Calculated properties

Bi4Se [R-3m, rhombohedral]; r²SCAN+D4; bulk modulus: 31 GPa
CsAlTiO4 [Pna21, orthorhombic]; r²SCAN; bulk modulus: 36 GPa
CuAu4 [R-3m]; r²SCAN; bulk modulus: 153 GPa
Bi6Zr9Te16 [P-1, triclinic]; r²SCAN+rVV10; bulk modulus: 32 GPa
BaSrGaTaO6 [F-43m, cubic]; r²SCAN; bulk modulus: 178 GPa
MnP-type PtGe [Pnma]; r²SCAN; bulk modulus: 160 GPa
Hg2Pt3S8 [R-3m, rhombohedral]; r²SCAN; bulk modulus: 44 GPa
Fe2MnGa [P21/m, monoclinic]; r²SCAN; bulk modulus: 136 GPa
ScHf6N8 [Fm-3m, cubic]; r²SCAN; bulk modulus: 254 GPa
KLa3S2F6 [P4mm]; r²SCAN; bulk modulus: 69 GPa
ScZr11N16 [C2/m, monoclinic]; r²SCAN; bulk modulus: 185 GPa
Ti4WC4N [Cmcm, orthorhombic]; r²SCAN; bulk modulus: 298 GPa
RbScAl4CTeSe5 [Cm, monoclinic]; r²SCAN; bulk modulus: 67 GPa
TiW3C4 [R-3m, rhombohedral]; r²SCAN; bulk modulus: 364 GPa
LiSr3AlSb2Se2 [P2/m, monoclinic]; r²SCAN+rVV10; bulk modulus: 44 GPa
Ba4Hf3O10 [I4/mmm]; r²SCAN; bulk modulus: 143 GPa
Ti2W8Se13S16 [P-1, triclinic]; r²SCAN+rVV10; bulk modulus: 38 GPa
Sc2Pd8Si3As2 [Cmce, orthorhombic]; r²SCAN; bulk modulus: 148 GPa
NiAsP [Cc, monoclinic]; r²SCAN; bulk modulus: 102 GPa
Ba2AgSb [Fm-3m, cubic]; r²SCAN+rVV10; bulk modulus: 33 GPa
Sr4Ca2Pb2Mg3NiW4O24 [P-1, triclinic]; r²SCAN; bulk modulus: 147 GPa
Ba2NiGe2 [P-1]; r²SCAN; bulk modulus: 33 GPa
BaBeO2 [Cmce]; r²SCAN+rVV10; bulk modulus: 112 GPa
YZr2O5Cl [P21/c, monoclinic]; r²SCAN+rVV10; bulk modulus: 90 GPa